| formula | space group | theory | net magnetization [μ_B/atom] |
|---|---|---|---|
| TlPb2NpBr8 | P2/m, no. 10 | r2SCAN+U | 0.33 |
| ZrFeRu2C | P4/mmm, no. 123 | r2SCAN | 0.00 |
| Co2MnO6 | Cmce, no. 64 | r2SCAN+U+rVV10 | 0.33 |
| NiPd | R-3m | r2SCAN | 0.58 |
| Sc4Co2Pt | R-3m, no. 166 | r2SCAN | 0.00 |
| Mn13Cr3O32 | C2/m, no. 12 | r2SCAN+U | 0.94 |
| Cs2HgTaBr6 | Pmmn, no. 59 | r2SCAN+rVV10 | 0.00 |
| Fe11O12 | P-1, no. 2 | r2SCAN+U | 0.00 |